compound  space group  case  method  remark  result
zinc-blende InP  -  substitutional Be impurity at the In site, in its lowest form at each charge  HSE06  -  formation enthalpy change ΔHf of the defect (q = -1, EF = E_VBM) at -1.5% hydrostatic volumetric strain -171 meV; formation enthalpy change ΔHf of the defect (q = -1, EF = E_VBM) at +1.5% hydrostatic volumetric strain 161 meV; formation energy at -2% (001) biaxial strain relative to the unstrained crystal, charge state -1, Fermi level at the valence band maximum -284 meV; formation energy at +2% (001) biaxial strain relative to the unstrained crystal, charge state -1, Fermi level at the valence band maximum 74 meV; ΔE^f (q = -1, EF = Ev, σ ∥ [110], ε = -1%) -103 meV; ΔE^f (q = -1, EF = Ev, σ ∥ [110], ε = +1%) 18 meV
rhombohedral LaAlO3  -  substitutional Zn impurity at the Al site, in its lowest form at each charge  HSE06  rough, as the host's stress is far from linear; the supercell may bias an open shell's anisotropy; it may have changed its form; not checked against measurements  change in defect formation energy at -1.5% volumetric strain under hydrostatic deformation, charge state 0 128 meV
BN  No. 216  substitutional Si impurity at the B site adjacent to the N vacancy, in its lowest form at each charge  HSE06  not checked against measurements  formation enthalpy change ΔHf of the defect (q = +1, EF = E_VBM) at -1.5% hydrostatic volumetric strain 139 meV; formation enthalpy change ΔHf of the defect (q = +1, EF = E_VBM) at +1.5% hydrostatic volumetric strain -142 meV; E_f(ε) − E_f(0) for charge state q = +1 with EF at the VBM, biaxial strain ε = -2% in the (001) plane, most favorable orientation 213 meV; E_f(ε) − E_f(0) for charge state q = +1 with EF at the VBM, biaxial strain ε = +2% in the (001) plane, most favorable orientation -252 meV; strain-induced shift in formation energy for the lowest-energy defect orientation, uniaxial stress along [110], -1% strain, q = +1, EF = E_VBM 30 meV; strain-induced shift in formation energy for the lowest-energy defect orientation, uniaxial stress along [110], +1% strain, q = +1, EF = E_VBM -137 meV
α-Al2O3  R-3c  C on O's site next to Hf on Al's site, in its lowest form at each charge  HSE06  the supercell may bias an open shell's anisotropy; not checked against measurements  change in defect formation energy at -1.5% volumetric strain under hydrostatic deformation, charge state 0 376 meV; change in defect formation energy at +1.5% volumetric strain under hydrostatic deformation, charge state 0 -366 meV; E_form(ε_biax = -2%) − E_form(ε_biax = 0), (001) plane, q = 0 850 meV; E_form(ε_biax = +2%) − E_form(ε_biax = 0), (001) plane, q = 0 -808 meV; E_form(ε = -1%) − E_form(ε = 0), uniaxial σ ∥ [100], q = 0, lowest-energy orientation 144 meV; E_form(ε = +1%) − E_form(ε = 0), uniaxial σ ∥ [100], q = 0, lowest-energy orientation -147 meV
zinc-blende ZnS  -  substitutional Ag impurity at the Zn site adjacent to a substitutional Na impurity at the Zn site, in its lowest form at each charge  HSE06  not checked against measurements  change in defect formation energy at -1.5% volumetric strain under hydrostatic deformation, charge state 0 152 meV; change in defect formation energy at +1.5% volumetric strain under hydrostatic deformation, charge state 0 -160 meV; E_f(ε) − E_f(0) for charge state q = 0, biaxial strain ε = -2% in the (001) plane, most favorable orientation -20 meV; E_f(ε) − E_f(0) for charge state q = 0, biaxial strain ε = +2% in the (001) plane, most favorable orientation -270 meV; E_form(ε = -1%) − E_form(ε = 0), uniaxial σ ∥ [110], q = 0, lowest-energy orientation -44 meV; E_form(ε = +1%) − E_form(ε = 0), uniaxial σ ∥ [110], q = 0, lowest-energy orientation -83 meV
wurtzite AlN  -  substitutional Zn impurity at the Al site adjacent to a substitutional Zn impurity at the Al site, in its lowest form at each charge  HSE06  the spin is unsure; not checked against measurements  formation enthalpy change ΔHf of the defect (q = +1, EF = E_VBM) at -1.5% hydrostatic volumetric strain 160 meV; formation enthalpy change ΔHf of the defect (q = +1, EF = E_VBM) at +1.5% hydrostatic volumetric strain -162 meV; formation energy at -2% (001) biaxial strain relative to the unstrained crystal, charge state +1, Fermi level at the valence band maximum 272 meV; formation energy at +2% (001) biaxial strain relative to the unstrained crystal, charge state +1, Fermi level at the valence band maximum -279 meV; strain-induced shift in formation energy for the lowest-energy defect orientation, uniaxial stress along [100], -1% strain, q = +1, EF = E_VBM -13 meV; strain-induced shift in formation energy for the lowest-energy defect orientation, uniaxial stress along [100], +1% strain, q = +1, EF = E_VBM -77 meV
diamond cubic Si  -  substitutional Pt impurity adjacent to a Na interstitial, in its lowest form at each charge  HSE06  the spin is unsure  change in defect formation energy at -1.5% volumetric strain under hydrostatic deformation, charge state 0 118 meV; change in defect formation energy at +1.5% volumetric strain under hydrostatic deformation, charge state 0 -115 meV; E_f(ε) − E_f(0) for charge state q = 0, biaxial strain ε = -2% in the (001) plane, most favorable orientation -27 meV; E_f(ε) − E_f(0) for charge state q = 0, biaxial strain ε = +2% in the (001) plane, most favorable orientation -418 meV; E_form(ε = -1%) − E_form(ε = 0), uniaxial σ ∥ [110], q = 0, lowest-energy orientation -14 meV; E_form(ε = +1%) − E_form(ε = 0), uniaxial σ ∥ [110], q = 0, lowest-energy orientation -131 meV
HfZrO4  No. 7  substitutional C impurity at the O site adjacent to a substitutional La impurity at the Hf site, an ordered alloy, in its lowest form at each charge  HSE06  the pair may not be bound; not checked against measurements  formation enthalpy change ΔHf of the defect (q = -3, EF = E_VBM) at -1.5% hydrostatic volumetric strain 517 meV; formation enthalpy change ΔHf of the defect (q = -3, EF = E_VBM) at +1.5% hydrostatic volumetric strain -486 meV; formation energy at -2% (001) biaxial strain relative to the unstrained crystal, charge state -3, Fermi level at the valence band maximum 838 meV; formation energy at +2% (001) biaxial strain relative to the unstrained crystal, charge state -3, Fermi level at the valence band maximum -772 meV; ΔE^f (q = -3, EF = Ev, σ ∥ [100], ε = -1%) 52 meV; ΔE^f (q = -3, EF = Ev, σ ∥ [100], ε = +1%) -51 meV
alpha-quartz SiO2  No. 154  substitutional Ga impurity at the Si site adjacent to a substitutional N impurity at the O site, in its lowest form at each charge  HSE06  the supercell may bias an open shell's anisotropy; not checked against measurements  formation enthalpy change ΔHf of the defect (q = -1, EF = E_VBM) at -1.5% hydrostatic volumetric strain 38 meV; formation enthalpy change ΔHf of the defect (q = -1, EF = E_VBM) at +1.5% hydrostatic volumetric strain -38 meV; formation energy at -2% (001) biaxial strain relative to the unstrained crystal, charge state -1, Fermi level at the valence band maximum 114 meV; formation energy at +2% (001) biaxial strain relative to the unstrained crystal, charge state -1, Fermi level at the valence band maximum -123 meV; strain-induced shift in formation energy for the lowest-energy defect orientation, uniaxial stress along [100], -1% strain, q = -1, EF = E_VBM 9 meV; strain-induced shift in formation energy for the lowest-energy defect orientation, uniaxial stress along [100], +1% strain, q = -1, EF = E_VBM -55 meV
sphalerite ZnSe  -  substitutional N impurity at the Se site adjacent to a H interstitial, in its lowest form at each charge  HSE06  not checked against measurements  change in defect formation energy at -1.5% volumetric strain under hydrostatic deformation, charge state 0 -68 meV; change in defect formation energy at +1.5% volumetric strain under hydrostatic deformation, charge state 0 62 meV; E_f(ε) − E_f(0) for charge state q = 0, biaxial strain ε = -2% in the (001) plane, most favorable orientation -87 meV; E_f(ε) − E_f(0) for charge state q = 0, biaxial strain ε = +2% in the (001) plane, most favorable orientation 62 meV; E_form(ε = -1%) − E_form(ε = 0), uniaxial σ ∥ [110], q = 0, lowest-energy orientation -39 meV; E_form(ε = +1%) − E_form(ε = 0), uniaxial σ ∥ [110], q = 0, lowest-energy orientation -5 meV
β-Si3N4  -  substitutional Hf impurity at the Si site adjacent to the N vacancy, in its lowest form at each charge  HSE06  not checked against measurements  formation enthalpy change ΔHf of the defect (q = +1, EF = E_VBM) at -1.5% hydrostatic volumetric strain 115 meV; formation enthalpy change ΔHf of the defect (q = +1, EF = E_VBM) at +1.5% hydrostatic volumetric strain -126 meV; formation energy at -2% (001) biaxial strain relative to the unstrained crystal, charge state +1, Fermi level at the valence band maximum 147 meV; formation energy at +2% (001) biaxial strain relative to the unstrained crystal, charge state +1, Fermi level at the valence band maximum -308 meV; strain-induced shift in formation energy for the lowest-energy defect orientation, uniaxial stress along [100], -1% strain, q = +1, EF = E_VBM -45 meV; strain-induced shift in formation energy for the lowest-energy defect orientation, uniaxial stress along [100], +1% strain, q = +1, EF = E_VBM -112 meV
baddeleyite (ZrO2)  -  substitutional Mg impurity at the Zr site adjacent to a substitutional N impurity at the O site, in its lowest form at each charge  HSE06  not checked against measurements  formation enthalpy change ΔHf of the defect (q = +1, EF = E_VBM) at -1.5% hydrostatic volumetric strain 49 meV; formation enthalpy change ΔHf of the defect (q = +1, EF = E_VBM) at +1.5% hydrostatic volumetric strain -55 meV; formation energy at +2% (001) biaxial strain relative to the unstrained crystal, charge state +1, Fermi level at the valence band maximum -276 meV; ΔE^f (q = +1, EF = Ev, σ ∥ [100], ε = -1%) 72 meV; ΔE^f (q = +1, EF = Ev, σ ∥ [100], ε = +1%) -80 meV